Computed values

Crystal & Symmetry & Case & Theory & Remark & Result \\
\hline
defect complex of an oxygen vacancy and an added hydrogen atom near the a-HfO$_{2}$/a-SiO$_{2}$ heterointerface & - & 0.3 Å into the amorphous HfO2 from interface 1 & r2SCAN meta-GGA & one site in one model; its depth differs with its charge; not checked against measurements & binding energy (positive if bound) relative to interstitial H 4.0 Å into the amorphous SiO2 (Fermi level at the CBM of amorphous HfO2) 1.28 eV \\
unimolecular gas-phase decomposition of MnH(CO)$_{2}$ to MnH(CO) + CO & - & - & r2SCAN-D4//ωB97X-D3(BJ) & not checked against measurements; a ground state's spin is unsure & bond dissociation energy at 0 K 0.89 eV \\
Si(001)-2×1 surface without adsorbates & - & band of the Si-H stretch of SiH bonded to three Si (one mode per cell) at the reacting site after the step SnH4(g) → SnH3* + H* (at the two atoms of one dimer (bare Si and bare Si)), 2.4 nm² cell & r2SCAN+rVV10 & the product may have lower forms & mean length of the stretching bonds 1.492 Å; Cartesian force constant between the bond's two atoms (along the bond) 16.2 eV/Å² \\
transition state for the gas-phase silylation reaction MoCl$_{5}$ + SiH$_{4}$ → Mo(SiH$_{3}$)Cl$_{4}$ + HCl & - & doublet path & ωB97X-V & - & Mo-Cl distance (breaking bond) 2.63 Å; Mo-Cl Mayer bond order (breaking bond) 0.62; H-Si distance (breaking bond) 1.77 Å; H-Si Mayer bond order (breaking bond) 0.27; Mo-Si distance (forming bond) 2.78 Å; Mo-Si Mayer bond order (forming bond) 0.63 \\
aqueous reaction in which water, with the help of ethane-1,2-diamine, splits the Si–O bond of Si(CH$_{3}$)(OH)$_{2}$–OSiH$_{3}$ (a cluster model of a low-dielectric-constant organosilicate) & - & 3 further explicit waters, etchant at 1 mol/L, associative path & PBE0-D3(BJ)/SMD//B3LYP-D4 & this method missed its lab check & Gibbs energy barrier at 25 °C (largest rise from the reactants or any minimum reached first) 65.8 kJ/mol; log10 of the Eyring rate per bond in s⁻¹ (25 °C, 1 mol/L of etchant) 1.3 \\
amorphous InGaZnO$_{4}$ quenched at 3 K/ps & - & Ga atom (bonded to 5 O; to 4 O without the defect; 3.51 Å from the defect) at interstitial H (charge -1; as a hydroxyl; nearest metals Zn at 2.3 Å, Zn at 2.6 Å, Zn at 2.6 Å, In at 2.7 Å and Zn at 2.9 Å) & r2SCAN meta-GGA & such values missed their lab check; a learned potential made the glass; metals trap two of the electrons, and in HSE06 such forms are almost never as stable as charge +1; includes a lasting rearrangement of the glass & quadrupole coupling C_Q of ⁷¹Ga -8.8 MHz; field-gradient asymmetry η 0.84 \\
gaseous TaCl(OEt)⁺ & - & triplet, cation of: chloro(ethoxo)tantalum & ωB97X-D3(BJ) & a ground state's spin is unsure & zero-point energy 1.958 eV \\
reaction AlH(Cp)* → AlH* + (Cp)* on Al-terminated RuAl(100) & - & - & optB88-vdW//rev-vdW-DF2 & this method puts whole depositions too far uphill & reaction energy (each species adsorbed separately) -0.12 eV \\
the reaction Ti(N(CH3)2)2Cl2* + AlI3* → Ti(N(CH3)2)2Cl* + AlClI3* on Al-terminated Al3Ti(110) & - & - & RPBE//rev-vdW-DF2 & this method puts whole depositions too far uphill; a bond is so stretched that an adsorbate may be little more than its pieces & reaction energy (each species adsorbed separately) 0.63 eV \\
gas-phase DEA channel SnCl$_{3}$(NiPr$_{2}$) + e⁻ → SnCl$_{3}$ + NiPr$_{2}$⁻ & - & - & r2SCAN-D4//ωB97X-D3(BJ) & not checked against measurements & thermochemical threshold energy at 0 K 1.54 eV \\
4H-SiC & P63mc & F on C's site next to P on C's site, 4H polytype, charge 0, on the C site with 4 Si at 1.89 Å, atom: F with 1 Si at 1.60 Å, part of the defect & HSE06 ΔSCF on r2SCAN geometries & such values missed their lab check, which had only other elements & core-level F 1s binding-energy shift (relative to F on C's site at charge +1) -1.48 eV \\
the gas-phase dissociative ionization e⁻ + PtI3 → PtI2⁺ + I + 2 e⁻ & - & - & r2SCAN-D4//ωB97X-D3(BJ) & not checked against measurements; includes a large, rough spin-orbit shift & thermochemical threshold energy at 0 K 10.74 eV \\
amorphous phase of In-Ga-Zn-O with 3:1:2 cation stoichiometry & - & O atom (neighbours Zn at 1.94 Å (which has 4 O), In at 2.16 Å (7 O), In at 2.20 Å (6 O), In at 2.20 Å (7 O); 3.12 Å from the defect) at an O vacancy holding one H (charge +1; as H on metal; the missing O was bonded to 2 In, 1 Ga and 1 Zn; nearest metals Zn at 1.8 Å, In at 2.0 Å, In at 2.1 Å, Ga at 2.8 Å and Ga at 3.5 Å) & r2SCAN meta-GGA & such values missed their lab check; a learned potential made the glass & quadrupole coupling C_Q of ¹⁷O 1.23 MHz; field-gradient asymmetry η 0.46 \\
reaction Mo((CH3)3CN)2Cl2* → Mo(CH3C(CH2)(CH3)N)((CH3)3CN)Cl2* + H* on Mo(110) & - & - & RPBE//rev-vdW-DF2 & it probably has a faster way to split & activation barrier from the adsorbed reactant 0.86 eV; energy of the transition state relative to the gas-phase reactant -1.46 eV \\
the gas-phase dissociative ionization e⁻ + MeOH → OCH3⁺ (rearranged) + H + 2 e⁻ & - & parent molecule: methanol & ωB97M-V//ωB97X-D3(BJ) & - & thermochemical threshold energy at 0 K 11.52 eV \\
pyrite-type copper ditelluride & - & r2SCAN structure & LAK & - & product ρλ of resistivity and mean free path (constant mean free path) 20.0 ×10⁻¹⁶ Ω m² \\
Co (cobalt) & P6$_{3}$/mmc & random substitution of cobalt by silicon, 3.1 per 100 lattice sites, begun with parallel moments & DFT (PBEsol) & - & density 9.35 g/cm³; volume change from the perfect crystal with as many sites (uncertain by 0.5 points or more) -0.1 % \\
an adatom of Au on free-standing monolayer MoS2 (2H) under 2% biaxial compression & - & - & r2SCAN+rVV10 & - & most stable charge with Fermi level in mid gap 0.00 e \\
Hf$_{2}$Si$_{2}$O$_{5}$N$_{2}$ in non-crystalline form & - & reaction Hf-N + NH3 → Hf-NH2 + H-N of one molecule with one Hf-N bond, at one 2.01 Å bond picked for a low transition state and for a low product, with the attacked Hf bonded to 4 O and 2 N, and the leaving N to 2 Si and 1 Hf at angles of 121° and 138° to the bond & r2SCAN on r2SCAN+rVV10 geometries & barely checked against measurements; a learned potential made the glass; other bonds change too; probably about 0.2 eV too low, to judge by coupled cluster on molecules; the search is unsure in glasses with a metal; the attacked bond doesn't fully break; a higher saddle may lie on the way & transition-state energy (relative to the free gas and the empty glass) 0.02 eV \\
the aqueous reaction HF + SiF(OH)(OSiH3)2 → SiH3(OH) + SiF2(OH)(OSiH3) & - & undissociated molecules at 1 mol/L in pure water, no explicit solvent & r2SCAN-D4/SMD//B3LYP-D4 & checked against only a few measurements; the continuum hydrates HF too weakly & Gibbs energy of reaction at 25 °C -25.7 kJ/mol \\
clean c-TaN(100) with a distorted structure & - & Si atom (in C6H15NSi; bonded to H and N, and to N and 3 Ta of the surface) of reacted SiH3(NiPr2) (split into C6H16NSi (on N and Ta) and H (on Ta)), coverage 0.65 per nm² & r2SCAN ΔSCF on r2SCAN+rVV10 geometries & not checked against measurements; the thin slab distorts; the surface is metastable, as it has a lower form; the slab is probably too thin, so it may be 0.4 eV off; other products may be lower & core-level Si 2p3/2 binding-energy shift (relative to Si bonded to 3 H and N in gaseous SiH3(NiPr2), after adding the adsorbate-free surface's work function) -2.48 eV; initial-state part of the Si 2p3/2 shift (relative to Si bonded to 3 H and N in gaseous SiH3(NiPr2), after adding the adsorbate-free surface's work function) 0.29 eV; final-state (screening) part of the Si 2p3/2 shift (relative to Si bonded to 3 H and N in gaseous SiH3(NiPr2), after adding the adsorbate-free surface's work function) -2.77 eV \\
gas-phase electron-impact dissociative ionization InCl(NH$_{2}$) + e⁻ → NH$_{2}$⁺ + InCl + 2e⁻ & - & - & PBE0-D3(BJ)//ωB97X-D3(BJ) & not checked against measurements & thermochemical threshold energy at 0 K 12.02 eV \\
the hcp Ru(0001) / about 10 Å of melt-quenched W2N / hcp Ru(0001) junction & - & the lowest in energy of 3 small samples, listed from the bottom up, close-packed rows parallel & DFT (PBEsol) & the same calculation in r2SCAN missed its lab check; a learned potential made the glass & rigid work of separation (at the weakest rigid cut) 5.23 J/m²; relaxed work of separation (at the weakest rigid cut) 4.71 J/m²; rigid work of separation (between the lower Ru and the W2N) 5.23 J/m²; rigid work of separation (between the W2N and the upper Ru) 5.80 J/m² \\
single gas-phase pair of neutral Na and Pb atoms & - & lowest electronic state found, relative to the separate atoms & scalar-relativistic PBE0 & not checked against measurements; lacks spin-orbit coupling, which matters here & interaction energy (0.9 Å apart) 186.4 eV; interaction energy (1 Å apart) 120.5 eV; interaction energy (1.1 Å apart) 77.73 eV; interaction energy (1.2 Å apart) 50.76 eV; interaction energy (1.3 Å apart) 33.70 eV; interaction energy (1.4 Å apart) 22.75 eV \\
C & Fd-3m & Al migration by the interstitial mechanism, path: the lowest for long-range travel, charge +3 & r2SCAN meta-GGA & this method missed its lab check & migration barrier at a hydrostatic volume change of -1.5% 1.951 eV; migration barrier at a hydrostatic volume change of +1.5% 1.818 eV; migration barrier at -2% biaxial strain in the (001) plane in the most favourable orientation 2.038 eV; migration barrier at +2% biaxial strain in the (001) plane in the most favourable orientation 1.722 eV; migration barrier at -1% strain under uniaxial stress along [110] in the most favourable orientation 1.797 eV; migration barrier at +1% strain under uniaxial stress along [110] in the most favourable orientation 1.724 eV \\
Si–Si bond rupture in aqueous medium with F⁻ as the etching species (silicon represented by the cluster Si(SiH$_{3}$)(OH)$_{2}$–SiH$_{3}$) & - & 3 further explicit waters, etchant at 1 mol/L, associative path & ωB97M-V/SMD//B3LYP-D4 & this method missed its lab check & electronic energy of the product complex relative to the separated reactants -148.2 kJ/mol \\
gas-phase ion-pair dissociation e⁻ + SeHBr → SeBr⁺ + H⁻ + e⁻ & - & - & ωB97M-V//ωB97X-D3(BJ) & not checked against measurements & thermochemical threshold energy at 0 K 11.32 eV \\
single Ni vacancy at the mixed Ni/Si-terminated NiSi(010) surface (MnP type) & - & ideal cut & RPBE & not checked against measurements; its lowest form is Si vacancy plus Ni vacancy plus Si on Ni's site plus Ni adatom; a lower form of the defect may exist; this ideal face wouldn't be stable in equilibrium & effective formation energy (against the bulk, stoichiometric crystal at 300 °C) 0.19 eV \\
monoclinic hafnium oxide & P2$_{1}$/c & hafnium-site cobalt, charge +2, spin 3/2, about C1 symmetry, nucleus: O with 1 Co at 1.93 Å and 3 Hf at 2.22 to 2.67 Å, 1.93 Å from the atom with the most spin & HSE06 hybrid DFT & a lower, rearranged state exists; the ground state is unsure & principal ¹⁷O hyperfine value (smallest in size) 1.82 MHz; principal ¹⁷O hyperfine value (middle in size) -3.83 MHz; principal ¹⁷O hyperfine value (largest in size) -22.9 MHz; core-polarization part of the isotropic ¹⁷O hyperfine coupling 5.85 MHz \\
NH$_{3}$(a) + F(a) → NH$_{2}$(a) + HF(a) on C54 TiSi$_{2}$(111) (Si-terminated) & - & - & RPBE//rev-vdW-DF2 & not checked against measurements & reaction energy (each species adsorbed separately) 0.85 eV \\
HfZrO$_{4}$ (HZO) & P$\bar{1}$ & zirconium-site germanium, an ordered alloy, in the growth that favours it most, with chemical potentials relative to the elements of -3.38 eV for Ge and -9.04 eV for Zr & r2SCAN with HSE06 band edges + a polaron self-interaction correction & not checked against measurements & formation energy with Fermi level at valence band top (charge +1) 0.65 eV \\
fragmentation of an isolated Si(SH)$_{3}$ molecule into Si(SH)$_{2}$⁻ and SH upon electron attachment & - & - & B2GP-PLYP-D3(BJ)//ωB97X-D3(BJ) & not checked against measurements & thermochemical threshold energy at 0 K 1.26 eV \\